First-principles data

Crystal, Theory, Remark, Result
SnS/SnSe₂ vdW heterojunction, r2SCAN+rVV10, "unreliable, as it has next to no gap", interlayer adhesion energy 18.2 meV/Å²; interlayer distance d 3.31 Å; interface dipole (ID) -0.556 eV
PtSSe/MgAl₂Se₄ vdW heterojunction, r2SCAN+rVV10, -, interlayer adhesion energy 12.8 meV/Å²; interlayer distance d 3.56 Å; interface dipole (ID) 0.103 eV
ZrNBr/GaS vdW heterojunction, r2SCAN+rVV10, -, interlayer adhesion energy 13.1 meV/Å²; interlayer distance d 3.54 Å; interface dipole (ID) -0.0298 eV
BN/GeI₂ vdW heterojunction, r2SCAN+rVV10, -, interlayer adhesion energy 12.9 meV/Å²; interlayer distance d 3.61 Å; interface dipole (ID) -0.0914 eV
AlOCl on SiH, r2SCAN+rVV10, -, interlayer adhesion energy 7.24 meV/Å²; interlayer distance d 2.72 Å; interface dipole (ID) -0.0459 eV
ZrNCl/HfNBr vdW heterojunction, r2SCAN+rVV10, -, interlayer adhesion energy 13.5 meV/Å²; interlayer distance d 3.37 Å; interface dipole (ID) -0.00822 eV
Sb2Te3 on ZrSeS, r2SCAN+rVV10, -, interlayer adhesion energy 14.3 meV/Å²; interlayer distance d 3.46 Å; interface dipole (ID) -0.184 eV
GeS/HfS₂ vdW heterojunction, r2SCAN+rVV10, -, interlayer adhesion energy 16.2 meV/Å²; interlayer distance d 3.21 Å; interface dipole (ID) -0.154 eV
PtS₂/WS₂ vdW heterojunction, r2SCAN+rVV10, -, interlayer adhesion energy 16.2 meV/Å²; interlayer distance d 3.41 Å; interface dipole (ID) 0.0348 eV
CF/GaSe vdW heterojunction, r2SCAN+rVV10, -, interlayer adhesion energy 12.7 meV/Å²; interlayer distance d 3.14 Å
TiNBr on MoSi2N4, r2SCAN+rVV10, "unreliable, as it has next to no gap", interlayer adhesion energy 15.5 meV/Å²; interlayer distance d 3.35 Å; interface dipole (ID) 0.231 eV
PtS₂/PdS₂ vdW heterojunction, r2SCAN+rVV10, -, interlayer adhesion energy 15.8 meV/Å²; interlayer distance d 3.19 Å; interface dipole (ID) 0.135 eV
CF on Bi2Te2Se, r2SCAN+rVV10, -, interlayer adhesion energy 12.1 meV/Å²; interlayer distance d 3.24 Å
GaS on MoTeS, r2SCAN+rVV10, -, interlayer adhesion energy 15.1 meV/Å²; interlayer distance d 3.42 Å; interface dipole (ID) -0.0965 eV
AlOCl/WTeSe vdW heterojunction, r2SCAN+rVV10, -, interlayer adhesion energy 13.0 meV/Å²; interlayer distance d 3.46 Å; interface dipole (ID) -0.0992 eV
MoₓW₁₋ₓS₂ (x = 0.75)/GaS vdW heterojunction, r2SCAN+rVV10, -, interlayer adhesion energy 15.1 meV/Å²; interlayer distance d 3.43 Å; interface dipole (ID) 0.0632 eV
CH/WSe₂ vdW heterojunction, r2SCAN+rVV10, -, interlayer adhesion energy 15.4 meV/Å²; interlayer distance d 2.81 Å; interface dipole (ID) -0.0763 eV
PtO₂/WSe₂ vdW heterojunction, r2SCAN+rVV10, -, interlayer adhesion energy 18.1 meV/Å²; interlayer distance d 3.09 Å; interface dipole (ID) 0.226 eV
MoO₃/BiOBr vdW heterojunction, r2SCAN+rVV10, -, interlayer adhesion energy 7.98 meV/Å²; interlayer distance d 3.02 Å; interface dipole (ID) -0.0662 eV
InOCl/WSe₂ vdW heterojunction, r2SCAN+rVV10, -, interlayer adhesion energy 11.8 meV/Å²; interlayer distance d 3.40 Å; interface dipole (ID) 0.00963 eV
MoₓW₁₋ₓTe₂ (x = 0.5)/SiH vdW heterojunction, r2SCAN+rVV10, -, interlayer adhesion energy 9.74 meV/Å²; interlayer distance d 2.94 Å; interface dipole (ID) 0.0189 eV
SrFI/MoSTe vdW heterojunction, r2SCAN+rVV10, -, interlayer adhesion energy 12.1 meV/Å²; interlayer distance d 3.97 Å; interface dipole (ID) -0.0514 eV
GaS/HfNI vdW heterojunction, r2SCAN+rVV10, -, interlayer adhesion energy 14.1 meV/Å²; interlayer distance d 3.69 Å; interface dipole (ID) 0.0258 eV
WSi₂N₄/HgI₂ vdW heterojunction, r2SCAN+rVV10, -, interlayer adhesion energy 12.3 meV/Å²; interlayer distance d 3.50 Å; interface dipole (ID) -0.0877 eV